Task: estimate the r²SCAN result for the Zn–Ge(110) interface.
Answer: interface energy 0.731 J/m²

Q: What does r²SCAN give for the VSi$_{2}$–ZnTe(001) interface?
A: The interface energy is 1.78 J/m².

Q: What does r²SCAN give for the YSi–CdS(000-1) interface?
A: The interface energy is -2.01 J/m².

Task: estimate the r²SCAN result for the Mo–BeTe(110) interface.
Answer: interface energy 1.68 J/m²

Task: estimate the r²SCAN result for the YAs–Ga$_{2}$AsP(110) interface.
Answer: interface energy 0.949 J/m²

Q: What does r²SCAN give for the La$_{5}$Si$_{3}$–SiGe(100) interface?
A: The interface energy is -0.188 J/m².

Q: What does r²SCAN give for the Y–Si(111) interface?
A: The interface energy is -2.07 J/m².

Q: What does r²SCAN give for the PtGe–SiGe(110) interface?
A: The interface energy is 0.379 J/m².

Task: estimate the r²SCAN result for the RhSi–CdTe(001) interface.
Answer: interface energy 1.16 J/m²

Task: estimate the r²SCAN result for the Be–CdS(0001) interface.
Answer: interface energy 0.906 J/m²

Q: What does r²SCAN give for the Re–Si(111) interface?
A: The interface energy is 0.977 J/m².

Q: What does r²SCAN give for the Ag–BP(110) interface?
A: The interface energy is 1.88 J/m².

Q: What does r²SCAN give for the NiGe–BeTe(110) interface?
A: The interface energy is 1.39 J/m².

Q: What does r²SCAN give for the BaSi–Ge(110) interface?
A: The interface energy is -0.322 J/m².

Q: What does r²SCAN give for the Li–InAlP$_{2}$(110) interface?
A: The interface energy is -3.55 J/m².

Task: estimate the r²SCAN result for the In–Si(100) interface.
Answer: interface energy 0.665 J/m²

Q: What does r²SCAN give for the Gd–InAs(100) interface?
A: The interface energy is -3.75 J/m².

Task: estimate the r²SCAN result for the NbGe$_{2}$–Ge(110) interface.
Answer: interface energy 1.10 J/m²

Q: What does r²SCAN give for the NiSi–CdZnTe$_{2}$(001) interface?
A: The interface energy is 1.33 J/m².

Q: What does r²SCAN give for the Ti$_{3}$SiC$_{2}$–GaP(100) interface?
A: The interface energy is -0.881 J/m².

Q: What does r²SCAN give for the ZrSi–AlSb(001) interface?
A: The interface energy is 1.09 J/m².

Q: What does r²SCAN give for the Er$_{5}$Si$_{3}$–Si(100) interface?
A: The interface energy is 0.708 J/m².

Task: estimate the r²SCAN result for Cr on In2AsP(001).
Answer: interface energy 1.10 J/m²

Task: estimate the r²SCAN result for Ru2Si on SiGe(110).
Answer: interface energy -0.00783 J/m²